| formula | system | theory | remark | shorter reacting Hf-O distance at the transition state [Å] | reacting Hf-O distance at the transition state (longer of two) [Å] | shorter reacting Cl-Hf distance at the transition state [Å] | reacting Cl-Hf distance at the transition state (longer of two) [Å] |
|---|---|---|---|---|---|---|---|
| a-HfO$_2$ slab with 6.7 surface OH per nm² | reaction HfCl4 → HfCl3* + Cl* at a full inhibitor layer of dichlorodimethylsilane (bound by SiMe2Cl2 + H* → SiC2H6Cl* + HCl; 3.3 per nm²), cell footprint 1.19 nm² | r2SCAN+rVV10 | an unconfirmed saddle; one patch of a glass that a learned potential made | 2.18 | 2.91 | 2.43 | 3.27 |